Simulation summary

Within PET-MAD-S 1.6 (machine-learned potential), orthorhombic MoSi6TiW in Fmm2 is found to have an E_f of -0.39 eV per atom.
orthorhombic C4HfNbW2 in Cmmm was studied in optB88-vdW, where its E_f equals -0.37 eV per atom.
trigonal Ga3PdSc2 in P3m1 was studied in OFR2, where its E_f equals -0.73 eV per atom.
trigonal CNTa2Ti2 in P-3m1 was studied in r²SCAN, where its E_f equals -1.07 eV per atom.
Within r²SCAN+D3(BJ)-ATM, tetragonal BPt3Y in P4mm is found to have an E_f of -1.01 eV per atom.
ZnHg4Se2Te3 in I-4m2 was studied in PET-MAD-S 1.6 (machine-learned potential), where its E_f equals -0.30 eV per atom.
Within TPSS, tetragonal As3Y2Zr in I4/mmm (remark: doubtful: it includes the strain energy of another functional's geometry) is found to have an E_f of -1.47 eV per atom.
monoclinic Cd2SeSn2Te3 in Pm was studied in PBEsol, where its E_f equals -0.29 eV per atom.
cubic MoNbTa2 in F-43m was studied in PET-OMAD-S (machine-learned potential), where its E_f equals -0.05 eV per atom.
Within PET-OMAD-S (machine-learned potential), monoclinic Al3InN3P in Pm is found to have an E_f of -0.78 eV per atom.
rhombohedral BiMg2O6Sb in R-3 was studied in RPA@r²SCAN, where its E_f equals -2.09 eV per atom.
orthorhombic CdMnS2 in Pmm2 was studied in HSE06 (remark: not the ground state), where its E_f equals -0.97 eV per atom.